Computed values

Within Tersoff (force field), trigonal SiC (P3m1) (-1% strain applied along the [1-100] axis) is found to have an energy difference ΔE with respect to the unstrained lattice of 1.448 meV atom⁻¹ and a uniaxial stress (+ tensile, − compressive) of -4.399 GPa.